- amorphous Ga-Zn oxide (Ga:Zn = 1:5), O atom (bonded to 1 Ga and 3 Zn at 1.83 to 2.14 Å), defect-free, quenched sample 7: r2SCAN meta-GGA (remark: such values missed their lab check; a learned potential made the glass) oxygen-17 quadrupolar coupling C_Q 2.45 MHz, asymmetry η_Q of the quadrupole coupling tensor 0.40
- amorphous In-Ga-Zn oxide (In:Ga:Zn = 2:1:3), O atom (bonded to 4 In; 2.70 Å from the defect) at an O vacancy holding two H (charge 0; as two H on metals; the missing O was bonded to 2 In and 2 Zn; nearest metals In at 2.2 Å, In at 2.2 Å, Zn at 2.4 Å, Zn at 3.1 Å and Zn at 3.1 Å): LAK on r²SCAN geometries (remark: such values missed their lab check; a learned potential made the glass) oxygen-17 quadrupolar coupling C_Q 2.29 MHz
- amorphous Ga-Zn oxide (Ga:Zn = 1:1), O atom (bonded to 2 Ga and 1 Zn; 2.22 Å from the defect) at an O vacancy (charge +2; the missing O was bonded to 2 Ga and 2 Zn; nearest metals Ga at 1.8 Å, Ga at 2.0 Å, Zn at 2.1 Å, Zn at 2.6 Å and Zn at 3.4 Å): r2SCAN meta-GGA (remark: such values missed their lab check; a learned potential made the glass; the sign means little, as η is near 1) oxygen-17 quadrupolar coupling C_Q 5.30 MHz, asymmetry η_Q of the quadrupole coupling tensor 0.91
- amorphous Ga-Zn mixed oxide with a molar Ga-to-Zn ratio of 1:2, O atom (of a hydroxyl; neighbours Ga at 1.92 Å (which has 4 O), Zn at 2.03 Å (4 O), Zn at 2.25 Å (5 O); H at 0.982 Å; 0.98 Å from the defect) at an O vacancy holding two H (charge +2; as one H on metal and a hydroxyl; the missing O was bonded to 4 Zn; nearest metals Zn at 1.8 Å, Zn at 1.9 Å, Zn at 2.1 Å, Zn at 2.4 Å and Zn at 3.4 Å): LAK on r²SCAN geometries (remark: such values missed their lab check; a learned potential made the glass) oxygen-17 quadrupolar coupling C_Q -5.74 MHz, asymmetry η_Q of the quadrupole coupling tensor 0.52
- amorphous In-Zn mixed oxide with a molar In-to-Zn ratio of 2:1, O atom (bonded to 2 In and 2 Zn; 3.18 Å from the defect) at interstitial H (charge -1; as H on metal; nearest metals In at 1.9 Å, In at 2.0 Å, Zn at 2.5 Å, Zn at 2.8 Å and In at 3.0 Å): HSE06 on r²SCAN geometries (remark: such values missed their lab check; a learned potential made the glass; usually not the lowest form at this charge; the sign means little, as η is near 1) oxygen-17 quadrupolar coupling C_Q -1.05 MHz
- amorphous In-Ga-Zn-O (In:Ga:Zn = 1:2:1), O atom (bonded to 1 In and 2 Ga at 1.84 to 2.13 Å), melt-quench model no. 8, without defects: r2SCAN meta-GGA (remark: such values missed their lab check; a learned potential made the glass) oxygen-17 quadrupolar coupling C_Q 5.63 MHz, asymmetry η_Q of the quadrupole coupling tensor 0.76
- amorphous In-Ga-Zn-O (In:Ga:Zn = 2:3:1), O atom (bonded to 1 In and 2 Ga; 3.67 Å from the defect) at an O vacancy (charge +2; the missing O was bonded to 1 In and 2 Ga; nearest metals Ga at 2.2 Å, In at 2.2 Å, Ga at 2.8 Å, Zn at 3.0 Å and In at 3.1 Å): r2SCAN meta-GGA (remark: such values missed their lab check; a learned potential made the glass) oxygen-17 quadrupolar coupling C_Q 5.49 MHz, asymmetry η_Q of the quadrupole coupling tensor 0.39
- amorphous In-Ga-Zn-O (In:Ga:Zn = 10:1:1), O atom (bonded to 3 In and 1 Ga; 3.59 Å from the defect) at interstitial H (charge -1; as H on metal; nearest metals In at 1.8 Å, Zn at 2.7 Å, In at 2.9 Å, In at 3.3 Å and Ga at 3.3 Å): LAK on r²SCAN geometries (remark: such values missed their lab check; a learned potential made the glass; the structure isn't a minimum in HSE06; usually not the lowest form at this charge) oxygen-17 quadrupolar coupling C_Q -2.19 MHz
- amorphous In-Ga-Zn-O (In:Ga:Zn = 5:1:6), O atom (bonded to 3 In and 1 Zn; 2.52 Å from the defect) at an O vacancy (charge +2; the missing O was bonded to 3 In; nearest metals In at 2.1 Å, In at 2.3 Å, In at 2.4 Å, In at 3.0 Å and In at 3.2 Å): HSE06 on r²SCAN geometries (remark: such values missed their lab check; a learned potential made the glass) oxygen-17 quadrupolar coupling C_Q -2.96 MHz
- amorphous In2O3, O atom (bonded to 4 In at 2.11 to 2.25 Å), defect-free, quenched sample 6: HSE06 on r²SCAN geometries (remark: such values missed their lab check; a learned potential made the glass) oxygen-17 quadrupolar coupling C_Q 2.25 MHz
- amorphous Ga-Zn mixed oxide with a molar Ga-to-Zn ratio of 5:1, O atom (bonded to 2 Ga and 1 Zn at 1.86 to 1.89 Å), melt-quench model no. 5, without defects: HSE06 on r²SCAN geometries (remark: such values missed their lab check; a learned potential made the glass) oxygen-17 quadrupolar coupling C_Q 5.34 MHz
- amorphous In-Ga mixed oxide with a molar In-to-Ga ratio of 1:1, O atom (bonded to 1 In and 2 Ga; 2.89 Å from the defect) at an O vacancy (charge +2; the missing O was bonded to 1 In and 2 Ga; nearest metals Ga at 1.8 Å, Ga at 2.3 Å, In at 2.5 Å, In at 3.1 Å and In at 3.4 Å): HSE06 on r²SCAN geometries (remark: such values missed their lab check; a learned potential made the glass) oxygen-17 quadrupolar coupling C_Q 5.89 MHz